crystal	space group	case	theory	result	expt.
PdPtSi₂	#26	(010) biaxial strain, ε = +3.6%	PBEsol	DOS near EF (about ±0.2 eV) 0.255 states/eV per atom	-
MoWO₆	#99	(001) biaxial strain, ε = -0.5%	PET-MAD-S 1.6 (machine-learned potential)	lowest zone-centre optic mode frequency (negative when imaginary) -152.0 1/cm	-
antiperovskite Sr₃NSb	-	-	PBE	a-axis lattice constant 5.214 angstrom; crystallographic density Dx 4.669 g/cm3; mean NN distance 2.823 angstrom	a = 5.173 Å (cubic antiperovskite)
Ir₃TaO₈	#65	-2.25% strain along the [001] axis, no transverse cell relaxation	PBE	mean NN distance 1.985 angstrom; distance from iridium to the closest atom in its first coordination shell 1.976 angstrom; longest Ir bond length in the first coordination shell 2.064 angstrom	-
Al₃In₂BN₆	#8	-	SevenNet-0 (machine-learned potential)	lowest zone-centre optic mode frequency (negative when imaginary) -426.8 1/cm	-
cubic perovskite KGeI₃	-	-	r2SCAN+D3(BJ)	V/N 40.4 Å³/atom	-
LaLuTaNbO8	P2	-	PBEsol	V/N 12.6 Å³/atom	-
BiSbO₄	#65	-	GW (G0W0 from PBE)	theoretical bandgap energy 1.64 eV	-
FeMnGe₄	#97	-	PBEsol	a-axis lattice constant 5.846 angstrom; cell parameter along the c axis 4.903 angstrom; crystallographic density Dx 7.955 g/cm3; mean NN distance 2.500 angstrom; distance from germanium to the closest atom in its first coordination shell 2.525 angstrom; longest Ge bond length in the first coordination shell 3.122 angstrom	-
AgZn2InSe4	I-42m	-	PBEsol	crystallographic density Dx 5.614 g/cm3; mean NN distance 2.493 angstrom; a-axis lattice constant 5.822 angstrom; cell parameter along the c axis 11.68 angstrom; average Se-site bond length (4 nearest neighbors) 2.525 angstrom	-
TiSiO4	Cmmm	+1% biaxial strain in the (001) plane, other dimensions held	PBE	mh* (harmonic average over directions) 2.054 m₀; strain energy 2.756 meV atom⁻¹; average in-plane stress (tensile positive) 4.576 GPa	-
In₂CuLiSe₄	#82	(001) biaxial strain, ε = -1.2%	PET-OMAD-S (machine-learned potential)	lowest zone-centre optic mode frequency (negative when imaginary) 54.98 1/cm	-